Computed values

crystal & case & method & remark & result \\
\hline
amorphous Si$_3$N$_4$ with F and NH surface densities of 4.3 and 4.3 nm⁻², respectively & etch step F2(g) → F (on a further H) + F (on a further N), with the surface's N-H parted, which frees HF (the first reaction of F2 near the Si-N back bond of (*N)3SiF), at a site with one N that starts bonded to Si at 1.74, Si at 1.77 and Si at 1.79 Å, 1.16 nm² cell & HSE06-D3(BJ)//r2SCAN+rVV10 & its edge-sharing tetrahedra may be unusually reactive; one patch of a glass that a learned potential made; one site of one small amorphous model; the surface is metastable, as it has a lower form & calculated E$_g$ of the thin slab with adsorbed products, surface states included 4.90 eV \\
amorphous SiO2 with 4.1 F per nm² & etch step (*O)2SiF2 + CF4(g) → (*O)SiF3 + *OCF3 (CF4 breaking the Si-O back bond), at the Si that starts bonded to F at 1.56, F at 1.58, O at 1.60 and O at 1.61 Å, whose 1.61 Å bond breaks, 1.45 nm² cell & HSE06-D3(BJ)//r2SCAN+rVV10 & one edge is a state of the slab's back; one patch of a glass that a learned potential made; one site of one small amorphous model; the surface is metastable, as it has a lower form & calculated E$_{gap}$ (thin slab, incl. surface states, before reaction) 7.63 eV; pre-reaction highest occupied energy level of the slab with respect to vacuum -9.82 eV; lowest unoccupied level of the slab relative to the vacuum level before reaction -2.19 eV; calculated gap between the highest occupied and lowest unoccupied levels of the thin slab at the TS, including surface states 3.82 eV; calculated E$_g$ of the thin slab with adsorbed products, surface states included 7.65 eV \\